First-principles data

## monoclinic hafnium oxide (P2_1/c, monoclinic), Ba–F defect pair (Ba_Hf–F_O), in its lowest form at each charge
hybrid DFT (HSE06) results
remark: its two charges lie on unlike sites or axes; not checked against measurements
Fermi level above EV at which the stable charge state changes between -1 and -3, for a hydrostatic volume change of -1.5%: 5.662 eV
Fermi level above EV at which the stable charge state changes between -1 and -3, for a hydrostatic volume change of +1.5%: 5.635 eV
CTL (-1/-3) referenced to the valence band edge at -1% strain, uniaxial loading along [100]: 5.635 eV
CTL (-1/-3) referenced to the valence band edge at +1% strain, uniaxial loading along [100]: 5.627 eV